Computed values

Within DFT-r2SCAN, Na2BiSbO6 (space group R3) (+1% biaxial strain in the (0001) plane) is found to have a volume of 14 Å³/atom.

W3Ti (space group Cmmm) was studied in DFT-PBEsol, where its calculated band gap equals 0.0 eV.

Within r2SCAN+D3(BJ), MgZnO2 (space group P3m1) (remark: doubtful: it includes the strain energy of another functional's geometry) is found to have an energy relative to the R3m structure of -17.38 meV/atom.

trigonal MoWSe3Te (space group P3m1) was studied in HSE03, where its calculated smallest direct gap equals 1.651 eV.

Within MACE-MPA-0 (machine-learned potential), In2GaAlO6 (space group Cm) (+3.38% shear strain between [100] and [010]) is found to have an energy relative to the unstrained cell of 2.738 meV/atom and a shear stress of 2.071 GPa.

Within DFT-r2SCAN, cubic Zn4Cu4AsP3 (space group P-43m) is found to have an energy of formation of -0.1 eV/atom.

Within PBE+D3(BJ), trigonal Be3CS (space group P3m1) is found to have a shear modulus (Hill average) of 32.86 GPa, a Young's modulus (Hill average) of 84.25 GPa, an elastic constant C11 of 288.2 GPa, an elastic constant C12 of 94.20 GPa and an elastic constant C13 of -12.41 GPa.

4H-MnSrO3 (space group P6_3/mmc) (uniaxial strain ε = +0.8% along [1-100]) was studied in DFT-PBEsol (remark: not the ground state), where its net moment equals 0.6 μB/atom.

Bi2RuFeO6 (space group Pmm2) was studied in DFT-PBEsol (remark: doubtful), where its density of states within about 0.2 eV of the Fermi level equals 0.378 states/eV per atom, its spin polarisation near the Fermi level equals -58.17 % and its largest spin moment on one atom equals 3.521 μB.

monoclinic AlGaS3 (space group Cm) was studied in AM05, where its volume equals 19 Å³/atom.

Within r2SCAN+rVV10, rhombohedral NbTaNa2O6 (space group R-3) (uniaxial strain ∥ [0001]: -3%, transverse dimensions constant) is found to have a calculated band gap of 2.8 eV.

Pb2TiHfO6 (space group P4/mmm) was studied in SevenNet-l3i5 (machine-learned potential), where its shear modulus (Hill average) equals 83.64 GPa, its Young's modulus (Hill average) equals 215.4 GPa, its elastic constant C11 equals 281.5 GPa, its elastic constant C12 equals 126.9 GPa, its elastic constant C13 equals 102.7 GPa and its elastic constant C33 equals 295.2 GPa.